Calculated properties

Q: What does PBEsol give for the neutral point defect v_{F} (10-fold site) in SrCaF4 (space group R-3m) (calculated in a cell of 24 atoms)?
A: The mean outward displacement of first-shell atoms from the defect site is 0.001 angstrom and the maximum host-atom displacement is 0.041 angstrom.

Task: estimate the HSE06@PBE result for the (10-10) facet of wurtzite carborundum (H-terminated 8.0 Å slab).
Answer: electron affinity χ 1.62 eV